- dried a-SiO2 with strained, exposed Si atoms and 1.4 free OH groups per nm², N atom (bonded to 2 C, and to Si of the surface) of intact adsorbed 1,2,4-triazole, coverage 0.69 per nm²: HSE06 ΔSCF on r2SCAN+rVV10 geometries (remark: not checked against measurements; one small patch, and a learned potential made the glass; the surface is metastable, as it has a lower form) core-level N 1s binding-energy shift (relative to N bonded to 2 C in gaseous triazole) 2.39 eV